First-principles data

compound, system, method, remark, quadrupole coupling C_Q of ⁶⁷Zn [MHz], field-gradient asymmetry η
amorphous InGaZnO4 of low density (4.75 g/cm³), "Zn atom (bonded to 5 O at 1.91 to 2.35 Å), defect-free, quenched sample 8", r2SCAN, such values missed their lab check; a learned potential made the glass, -33.2, 0.84